First-principles data

compound & symmetry & case & functional & remark & result \\
\hline
vapor-phase ligand metathesis of Rh(CH$_{2}$CHCH$_{2}$)(CO)$_{2}$ with BH$_{3}$ giving RhH(CO)$_{2}$ and BH$_{2}$CH$_{2}$CHCH$_{2}$ & - & - & PW6B95-D3(BJ)//ωB97X-D3(BJ) & not checked against measurements & reaction enthalpy at 298 K 89.3 kJ/mol \\
H-capped silicon (100)-(2×1) surface, one H on each atom of the dimers & - & 3-hexyne adsorbed, 1.18 nm² cell & r²SCAN+rVV10 & - & change in the cell's dipole moment on adsorption (positive if its positive end points outward) 0.06 e Å; zero-point correction to the adsorption energy 0.02 eV; harmonic entropy of adsorption (250 °C, 1 bar) -155 J/(mol K) \\
SrPdSn$_{3}$ & I4mm & r2SCAN structure & r²SCAN + Boltzmann transport with a constant mean free path & not checked against measurements & transverse orbital magnetoresistance Δρ/ρ (averaged over three axes, with field times mean free path at 100 T nm) 2.7 %; transverse orbital magnetoresistance Δρ/ρ (averaged over three axes, with field times mean free path at 1000 T nm) 59 %; longitudinal orbital magnetoresistance Δρ/ρ (averaged over three axes, with field times mean free path at 100 T nm) 1.6 %; longitudinal orbital magnetoresistance Δρ/ρ (averaged over three axes, with field times mean free path at 1000 T nm) 23 % \\
Σ5 (310)[001] symmetric tilt grain boundary in rock-salt MgO & - & - & r2SCAN meta-GGA & not checked against measurements & grain boundary energy 1.704 J/m²; excess volume per area 1.29 Å \\
breakdown of Rh(CH$_{2}$CHCH$_{2}$)(CO)$_{2}$ already adsorbed on rhodium (111) into Rh(CO)$_{2}$* and CH$_{2}$CHCH$_{2}$* & - & - & harmonic transition-state theory on r²SCAN+rVV10//rev-vdW-DF2 & the same calculation in rev-vdW-DF2 missed its lab check on barriers; DFT didn't follow the whole path; the slab's lower magnetic state isn't used & log10 of the forward rate constant in s⁻¹ (200 °C) 7.9; log10 of the forward rate constant in s⁻¹ (300 °C) 8.7; log10 of the forward rate constant in s⁻¹ (400 °C) 9.2; log10 of the backward rate constant in s⁻¹ (300 °C, per site at unit coverages) 6.1; log10 of the reaction probability per collision from the gas (300 °C) 0.0 \\
Na single atom on defective free-standing 1H-MoSe$_{2}$ monolayer with one missing Mo atom & - & at its deepest site & r²SCAN+rVV10 & - & distance from the sheet's mid-plane 0.00 Å; Bader charge of Na 0.81 e; Hirshfeld moment of Na 0.01 μB; net spin moment 1 μB; shortest Na-Se distance 2.71 Å; shortest Na-Mo distance 3.37 Å \\
InGaZnO$_{4}$ in the amorphous state & - & O atom (bonded to 1 In, 1 Ga and 1 Zn at 1.85 to 2.07 Å), defect-free, quenched sample 4 & HSE06 on r²SCAN geometries & such values missed their lab check; a learned potential made the glass & quadrupole coupling C_Q of ¹⁷O -4.16 MHz \\
thermal ALD cycle MoO$_{2}$F$_{2}$ / purge / HCHO / purge for Mo on Mo(110) & - & doses: 10 Pa for 2 s then 100 Pa for 10 s, with 5 s purges & a mean-field microkinetic model on RPBE//rev-vdW-DF2 (worse than guessing on published processes) & this model missed its lab check; saturation is unsure, as dense layers rebuild the surface; no growth of Mo; that may be false, as this functional puts deposition too far uphill & net Mo growth per cycle (400 °C) 0.00 atoms/nm² \\
β-Si$_{3}$N$_{4}$(0001) surface terminated with 6.0 OH nm⁻² and 6.0 NH nm⁻² & - & reaction O-H* + HfCl4 → O-HfCl3* + HCl, 1.50 nm² cell & optB88-vdW//r²SCAN+rVV10 & r2SCAN+rVV10 missed its lab check on barriers; a lower path may exist; the slab has a lower form & transition-state energy (relative to the separated reactants) 0.07 eV \\
isolated Y⁰–Hg⁰ atom pair & - & lowest electronic state found, classical scattering by the repulsive part of the potential, by centre-of-mass energy & scalar-relativistic CCSD(T) & not checked against measurements; less sure, as one determinant describes the pair poorly & momentum-transfer cross section (at 100 eV) 5.46 Å² \\
gas-phase ion-pair formation e⁻ + Hf(NH2)2(NMe2)2 → Hf(NH2)(NMe2)2⁺ + NH2⁻ + e⁻ & - & - & PBE0-D3(BJ)//ωB97X-D3(BJ) & not checked against measurements & thermochemical threshold energy at 0 K 9.31 eV \\
Al-terminated θ-CuAl2(001) roughened by a half-monolayer strip of its own atoms between two straight steps & - & steps about 12.0 Å apart, 144 Å² surface cell & LAK + Boltzmann transport & the same calculation in r2SCAN missed its lab check on pure metals & diffuseness 1 - p of electron scattering (share of drift momentum lost, 0 if specular) 0.693; added resistivity times thickness per surface of a thick film (averaged over current directions) 14.02 μΩ cm nm; added resistivity times thickness per surface of a thick film (current along [010], parallel to the steps) 11.60 μΩ cm nm; added resistivity times thickness per surface of a thick film (current along [100], across the steps) 16.37 μΩ cm nm \\
Pt & Fm$\bar{3}$m & freestanding [100]-oriented nanowire, 0.63 nm in diameter,, 8 atoms per repeat, 300 K, current along the wire & r²SCAN on rescaled PBEsol geometries & not checked against measurements; very sensitive to the Fermi level & ballistic conductance (Fermi level shifted by -0.2 eV) 4.74 G₀; ballistic conductance (Fermi level shifted by -0.1 eV) 4.68 G₀; ballistic conductance (Fermi level shifted by +0.1 eV) 2.80 G₀; ballistic conductance (Fermi level shifted by +0.2 eV) 5.36 G₀ \\
Hf-doped rutile TiO$_{2}$ (4 Hf replacing Ti in 8 formula units) & - & one quasi-random cell, stress-free, space group Cm & r²SCAN+rVV10 & not checked against measurements & effective coordination number of Hf 6; largest displacement of Hf from its ideal site 0.07 Å; largest displacement of O from its ideal site 0.11 Å \\
isolated Na⁰–Rb⁰ atom pair & - & lowest electronic state found, head-on collision, by centre-of-mass energy & scalar-relativistic PBE0 & not checked against measurements & distance of closest approach (at 1000 eV) 0.4725 Å; distance of closest approach (at 3000 eV) 0.3086 Å \\
fluorinated ($\bar{1}$11) surface of monoclinic HfO$_{2}$ with 18.3 F atoms per nm² & - & ligand transfer F* + Si(CH3)4 → CH3* + SiF(CH3)3, which hands CH3 to a top Hf atom (originally bonded to 5 F and 3 O), 1.31 nm² cell & transition-state theory on rev-vdW-DF2//r²SCAN+rVV10 & r2SCAN+rVV10 missed its lab check on barriers; a higher saddle may lie on the way; other bonds change too; the products lie above the transition state; the starting site has a lower form; the surface is metastable, as it has a lower form & log10 of the rate of crossing the barrier in s⁻¹ (from the gas at 1 Torr, per free site, 150 °C) -16.5; log10 of the rate of crossing the barrier in s⁻¹ (from the gas at 1 Torr, per free site, 250 °C) -13.3; log10 of the rate of crossing the barrier in s⁻¹ (from the gas at 1 Torr, per free site, 350 °C) -11.0; log10 of the rate constant of crossing the barrier in s⁻¹ (from the adsorbed state, 150 °C) -8.7; log10 of the rate constant of crossing the barrier in s⁻¹ (from the adsorbed state, 250 °C) -4.9; log10 of the rate constant of crossing the barrier in s⁻¹ (from the adsorbed state, 350 °C) -2.4 \\
nitrogen substituting for oxygen in amorphous indium gallium oxide with In:Ga = 1:2 & - & mean over 4 sites with 2 In + 1 Ga around the replaced O & HSE06 hybrid DFT & a learned potential made the glass; not checked against measurements, and a related check on crystals missed & transition level above valence band (+1/-1) 1.82 eV \\
Hf$_{0.5}$Zr$_{0.5}$O$_{2}$ (polar orthorhombic Pca2₁) doped with Lu on 6.25% of the cation sublattice and charge-balanced by vacancies on 1.56% of O sites & - & (111) film at -2% biaxial strain, one quasi-random Hf15Zr15Lu2O63 cell, single domain, axis 1 the long one and 3 along the polarization as counted from fluorite & GGA-PBEsol & not checked against measurements & piezoelectric constant d33,f of a clamped film (along its normal) -2.94 pm/V \\
hydroxylated α-cristobalite SiO$_{2}$(101) with 4.9 single silanols per nm² & - & etch step (*NH)3SiF + HF(g) + HF(g) → (*NH)2SiF2 + *NH2 + HF(g) (HF breaking the Si-N back bond, with a second HF as the proton's relay; NH in place of three of the site's O neighbours), 1.63 nm² cell & r²SCAN+rVV10 & - & length of the new Si-F bond in the product 1.60 Å; length of the new N-H bond in the product 1.01 Å \\
bare Cu(100) & - & ordered monolayer of the phosphonic acid C11H25O3P (R-PO(OH)2 → RPO3H* + ½ H2, R = undecyl), 5.26 molecules per nm², 2 per cell & optB88-vdW on rev-vdW-DF2 geometries & not checked against measurements; a proton has passed between the heads, so the equation gives their average form & reaction energy per molecule (from the uncoated surface and the gas, negative if favourable) -3.07 eV \\
substitutional Ti on the W site next to Se vacancy in freestanding 2H-WSe$_{2}$ monolayer & - & - & rev-vdW-DF2 & - & most stable charge with Fermi level in mid gap -1 e \\
single Cu atom on freestanding 1T-TiS$_{2}$ monolayer with two S vacancies at nearest sites on opposite faces & - & where it lands & r²SCAN+rVV10 & this method missed its lab check & distance from the sheet's mid-plane 1.16 Å \\
the reaction Ir(CH2CHCH2)(CO)2* → Ir(CO)2* + CH2CHCH2* on Ir(111) & - & - & rev-vdW-DF2 & this method missed its lab check & activation barrier from the adsorbed reactant 0.83 eV \\
Al$_{5}$Mo & R$\bar{3}$c & V_Al–V_Mo complex & RPBE & the same calculation in r2SCAN missed its lab check on diffusion in compounds & effective formation energy (stoichiometric crystal at 300 °C) 1.72 eV \\